Within TASK, a single oxygen vacancy near the interface between (100)-oriented orthorhombic HfO$_2$ and the amorphous SiO$_2$ beneath it (3.0 Å from interface 1 on the orthorhombic HfO$_2$ side, site coordinated by 4 Hf) (remark: one site in one model; the same calculation in HSE06 missed its lab check) is found to have an effective correlation energy U (negative for negative-U behavior), charge state +1 of 0.26 eV, an effective correlation energy U (negative for negative-U behavior), charge state 0 of 1.33 eV and an effective correlation energy U (negative for negative-U behavior), charge state -1 of -0.20 eV.